Computed values

- alpha-Al₂O₃ (R3̄c, rhombohedral), F substitutional on O complexed with a Zr substitutional on Al (F_O–Zr_Al), charge +1, spin 1/2, about C1 symmetry, nucleus: Al with 6 O at 1.84 to 2.00 Å, 3.56 Å from the atom with the most spin: hybrid DFT (HSE06) (remark: the isotropic part lacks core polarization) isotropic hyperfine parameter a for ²⁷Al 18.9 MHz, ²⁷Al dipolar hyperfine coupling b (A∥ = a_iso + 2b) 1.18 MHz
- wurtzite AlN, O substitutional on N complexed with a Sc substitutional on Al (O_N–Sc_Al), charge 0, spin 1/2, about C1 symmetry, nucleus: Al with 4 N at 1.87 to 1.90 Å, 5.31 Å from the atom with the most spin: hybrid DFT (HSE06) (remark: the isotropic part lacks core polarization) isotropic hyperfine parameter a for ²⁷Al 27.9 MHz, ²⁷Al dipolar hyperfine coupling b (A∥ = a_iso + 2b) 1.61 MHz